First-principles data

CrV3P4 (Pm), +1% biaxial strain in the (001) plane by PET-MAD-S 1.6 (machine-learned potential) => atomic volume 13.1 Å3/atom
hafnium gold copper carbide (Hf$_4$AuCuC$_2$) (P-6m2, No. 187) by WC (remark: doubtful: it includes the strain energy of another functional's geometry) => E$_{form}$ -0.62 eV atom⁻¹
AlCrRh4Ga2 (P4/mmm), at 9 GPa by HSE => net spin moment 0.00 μ_B/atom
sodium carbide (NaC) (Immm, No. 71) by evGW0@r2SCAN => computed band gap E$_g$ 6.39 eV